formula  space group  case  theory  remark  result
Ca₆RuO₈(210)  #225  outermost layer O, subsurface Ca₂RuO₂, from the bulk band edges  r²SCAN  -  E_vac − E_VBM 3.1 eV
Fr₂ZrW₃O₁₂  #5  F-on-O substitution, 4c site at fractional coordinates (0.13, 0.33, 0.06), growth optimized for forming this defect  r2SCAN with HSE06 band edges  further charges may be stable  formation energy at the VBM for charge state +1 -3.28 eV
BaInAlTe₄  #125  neutral missing In atom, In-rich chemical potentials  r2SCAN+rVV10  -  ΔEf 3.4 eV
MgCd₄S₅  #82  S-on-Cd antisite  r2SCAN+rVV10 with HSE06 band edges  -  (−/2−) double acceptor level above the valence band 2.11 eV; (−/2−) double acceptor level below the conduction band 0.48 eV
Ba6Te3SeS2  C2/m  N on Te's site, site 4g at 0 0.34 0, in the growth that favours it most  r2SCAN+rVV10 with HSE06 band edges  -  formation energy ΔEf with the Fermi level at the center of the bandgap 2.24 eV
alpha-Al2O3  R-3c  C on Al's site next to Ti on Al's site  HSE06  C_Al–Ti_Al(0) has rearranged away from the named sites  complex binding energy (positive = bound) for (C(Al)–Ti(Al))⁰ from C(Al)⁰ + Ti(Al)⁰ 1.32 eV
BiScO₄  #65  missing Sc atom  r2SCAN with HSE06 band edges  -  zero-phonon line for hole capture in charge state +1 0.90 eV; lattice reorganization energy λ (h⁺ capture, initial q = +1) 0.56 eV; average vibrational quantum for hole capture by a center of charge +1 45 meV; lower-bound estimate of the Huang–Rhys parameter S for hole trapping in charge state +1 12.5; crossing-point barrier for nonradiative multiphonon hole capture by the center in charge state +1 0.05 eV
hexagonal InGaO₃(101̄0)  #194  outermost layer GaO₂, subsurface In₂O₂  r²SCAN  -  outward displacement of the outermost Ga atoms relative to the slab centre -0.24 Å; outward displacement of the outermost O atoms relative to the slab centre 0.10 Å
Ba2MnTeO6  Fm-3m  (110) surface, ending in 2 O over Ba2MnTeO2  r2SCAN+U  -  scalar surface stress ½ Tr f (positive if tensile) 0.7 N/m
Cr3B4  Immm  neutral B vacancy, site 4i at 0 0 0.43, B-rich  r²SCAN  -  ΔEf 1.6 eV
Ga(SO₄)F(001)  #15  outermost layer a half layer of Ga, subsurface O  r²SCAN  -  height of occupied surface states above the valence-band maximum (VBM) 0.61 eV; scalar surface stress ½ Tr f (positive if tensile) -0.8 N/m
SrS₂  #140  -  r2SCAN with HSE06 band edges  -  p-type limit of EF − EV -1.28 eV; depth of the n-type pinning level below EC 1.34 eV
Ca₂Rh₃O₈(311̄)  #12  outermost layer 2 O, subsurface Rh  r²SCAN  -  outward displacement of the outermost O atoms relative to the slab centre -0.04 Å
HfZrN2  R-3m  (0001) surface, ending in half a plane of Zr over N  r²SCAN  -  work function 3.9 eV
baddeleyite-type HfO₂  -  La-on-Hf substitution neighboring a Sc-on-Hf substitution  r²SCAN  the host may rearrange around La_Hf–Sc_Hf(0)  metastable (0/−) acceptor level above the valence band 0.44 eV
Ga₂V₃O₈  #64  -  r²SCAN  -  distance between the nearest gallium and oxygen atoms 1.83 Å; distance between the nearest vanadium and oxygen atoms 1.93 Å
Cu₂O  #224  H interstitial defect  HSE06  -  (+/0) donor level above the valence band 0.70 eV; (+/0) donor level below the conduction band 1.33 eV
Sr₆Sc₂Al₄O₁₅  #5  Sr-on-Sc antisite, in the growth regime where the defect forms most readily  r2SCAN with HSE06 band edges  -  formation energy at the VBM for charge state +1 1.42 eV; formation energy at the VBM for charge state 0 1.80 eV; formation energy at the VBM for charge state -1 3.24 eV
SrLaPd  #63  -  r2SCAN+rVV10  -  NN Pd–Pd separation 2.98 Å; distance between the nearest lanthanum and palladium atoms 3.01 Å; distance between the nearest strontium and palladium atoms 3.30 Å
HgCd₇Te₈(100)  #216  outermost layer a half layer of Cd, subsurface 4 Te  r2SCAN+rVV10  -  surface formation energy 0.5 J/m2
AgCuInGaTe4  I-4  (001) surface, ending in half a plane of Te over CuIn, from the bulk band edges  r2SCAN+rVV10  -  E_vac − E_VBM 4.5 eV
CrSb(PO₄)₂(001)  #11  outermost layer O, subsurface P  r2SCAN+U  -  outward displacement of the outermost O atoms relative to the slab centre 0.01 Å
Be₂GeSiAs₄  #82  missing As atom  r2SCAN with HSE06 band edges  -  number of unpaired electrons (q = +1) 0.00; number of unpaired electrons (q = 0) 1; number of unpaired electrons (q = -1) 0.00
WSb₂O₆  #2  missing O atom, 2i site at (0.31, 0.12, 0.44)  r2SCAN with HSE06 band edges  further charges may be stable  (2+/0) transition level above the valence band 1.98 eV; (2+/0) transition level below the conduction band 0.46 eV